the reaction CH3* → CH2* + H* on Al/Ir-terminated IrAl(110) precovered with 7.8 CH3 per nm², 1.02 nm² cell; r2SCAN+rVV10//rev-vdW-DF2 (remark: not checked against measurements); ΔE of reaction with adsorbates at infinite separation: -0.53 eV
amorphous In-Ga-Zn oxide (In:Ga:Zn = 1:2:1), O atom (bonded to 1 In, 1 Ga and 1 Zn; 2.84 Å from the defect) at interstitial H (charge -1; as H on metal; nearest metals Ga at 1.7 Å, In at 2.1 Å, Zn at 3.5 Å, Ga at 3.6 Å and Ga at 3.8 Å); DFT-r2SCAN (remark: such values missed their lab check; a learned potential made the glass; usually not the lowest form at this charge; includes a lasting rearrangement of the glass); NQCC C_Q for ¹⁷O: 4.48 MHz; asymmetry parameter of the nuclear quadrupole interaction: 0.83
single-layer WSe2 stacked on polar single-layer CuBiP2Se6, 2×2 on 1×1 cells, the polar layer strained to fit, the polar layer's dipole towards WSe2, which lies on its side with the Cu; rev-vdW-DF2 (remark: not checked against measurements); vacuum-to-vacuum electrostatic potential step (top minus bottom): 0.338 V
theta-Al2O3, complex formed by a vacant oxygen site and interstitial hydrogen (Va_O–H_i), charge +1, at a 3-fold site of O, Cs symmetry; DFT-r2SCAN (remark: the H fills the vacancy); length of the shortest H–Al bond at the defect center: 1.709 angstrom; total spin magnetic moment: 0 μ_B
Pt(111) with adsorbed cyclo-CCCHCHCH; rev-vdW-DF2; q_Bader(ads): -0.13 e; work function change upon adsorption at one adsorbate per 1.29 nm²: -0.73 eV; ω_max of the adsorbate (harmonic): 3138 1/cm
monoclinic HfO2(001) sandwiched between TaN(001) electrodes, Hf atom (bonded to 5 O at 1.98 to 2.68 Å and 1 N at 2.10 Å; 2.6 Å from the defect's centre; 2.5 Å into the monoclinic HfO2(001) from the electrode's outer plane) at an O vacancy (1.9 Å into the monoclinic HfO2(001) from the electrode's outer plane) in a stack; DFT-r2SCAN (remark: one small model of the interface; the stack has a lower, rebuilt form; atoms move off their sites); net atomic charge of Hf from Bader analysis of the ground state: 2.28 e; electron gain Δn at the core-hole site (bands within ~1 eV of EF): 0.38
Ti/Nb(110) (single adatom); transition-state theory on RPBE with r2SCAN+rVV10's prefactor (remark: the same calculation in r2SCAN+rVV10 missed its lab check on barriers; functionals disagree on its spin; only a scale, as the barrier is under 3 kT); k_hop per path along the easiest direction (T = 400 °C): 1e+11 s⁻¹
amorphous In-Ga-Zn-O (In:Ga:Zn = 1:3:6), Zn atom (bonded to 4 O at 1.92 to 2.05 Å) (the higher in coupling of 2 such), defect-free, quenched sample 7; r2SCAN with semicore states (remark: such values missed their lab check; a learned potential made the glass); electric quadrupole interaction constant C_Q(⁶⁷Zn): 29.2 MHz
zinc-blende ZnS [F-43m], Al on Zn's site, charge +1, atom: Zn with 4 S at 2.32 to 2.40 Å, 3.8 Å from the defect; HSE06 ΔSCF on r2SCAN geometries (remark: such values missed their lab check, which had only other elements); change in zinc 2p binding energy from its perfect-crystal value: 0.46 eV
tetragonal perovskite PbTiO3, rhenium-on-titanium substitution (Re_Ti); r2SCAN with HSE06 band edges (remark: such peaks were too low in GaN); vertical emission energy for radiative hole capture by the +1 state: 0.77 eV
(010) surface of α-MoO3 with 5.4 HBr per nm² adsorbed on the clean surface, reaction HBr(g) → HBr(surface, split or whole), 1.29 nm² cell; rev-vdW-DF2//r2SCAN+rVV10 (remark: not checked against measurements; a rebuilt layer, which a real surface needn't reach; the slab may be too thin); mean reaction energy between zero coverage and this coverage: -0.41 eV; mean energy of reaction for raising the coverage from 3.1 per nm² to this value: -0.47 eV
a-GaZnO (Ga:Zn = 5:1), O atom (bonded to 2 Ga and 1 Zn; 2.91 Å from the defect) at an O vacancy (charge +2; the missing O was bonded to 2 Ga and 1 Zn; nearest metals Zn at 2.2 Å, Ga at 2.4 Å, Ga at 2.9 Å, Zn at 3.3 Å and Ga at 3.3 Å); DFT-r2SCAN (remark: not checked against measurements; a learned potential made the glass; includes a lasting rearrangement of the glass; without the cell's charged background, about 0.2 eV higher per unit of positive charge; with the core hole its sign may differ); initial-state O 1s binding energy relative to the average for oxygen in the defect-free film: -0.30 eV; defect-induced initial-state shift in the O 1s binding energy of the same atom: 0.24 eV
Os substitutional at the Pt site of freestanding single-layer 1T-PtS2; r2SCAN+rVV10 (remark: such values missed their lab check); (+1/0) CTL above the VBM: 0.29 eV; (+1/0) CTL below the CBM: 1.77 eV; (+1/0) charge transition level relative to the vacuum level: -6.39 eV; (0/-1) CTL above the VBM: 1.45 eV; (0/-1) CTL below the CBM: 0.61 eV; (0/-1) charge transition level relative to the vacuum level: -5.23 eV
thermal ALD of NiSi on Ni/Si-terminated NiSi(010) (axes b < a < c) from Ni(CO)4, then SiH4, doses: 10 Pa for 2 s then 100 Pa for 10 s, with 5 s purges; a mean-field microkinetic model on rev-vdW-DF2 (worse than guessing on published processes) (remark: this model missed its lab check; growth from the precursor alone may be false; the model has no sink for the precursor's carbon, so any that stays limits growth; saturation is unsure, as dense layers rebuild the surface; unlimited, CVD-like growth from an endless supply of gas, off the film's composition, with solid C favoured; the amount may depend on the film's assumed reach); net number of Ni atoms deposited per unit area per cycle at 100 °C: 63 atoms/nm²; net number of Si atoms deposited per unit area per cycle at 100 °C: 130 atoms/nm²
gas-phase formation of BI3 and HCl from BClI2 and HI by protonolysis; ωB97X-D3(BJ); ΔS‡ (298 K, 1 bar, singlet path, vs. separated reactants): -146.6 J/(mol K); ΔZPE‡ (singlet, relative to separated reactants): -3.6 kJ/mol
single Ga atom on free-standing monolayer 1H-MoSe2 with one Se of the top layer substituted by O; RPBE on r2SCAN+rVV10 geometries (remark: the same calculation in r2SCAN+rVV10 missed its lab check); binding strength at the deepest site, measured from the isolated atom (positive if bound): 0.97 eV; energy at the penetration transition state, referenced to the free atom: 2.84 eV; energy of the lowest-energy site referenced to the adatom on the pristine sheet: -0.39 eV; energy change from an adatom on the pristine sheet to the transition state for crossing the sheet: 3.42 eV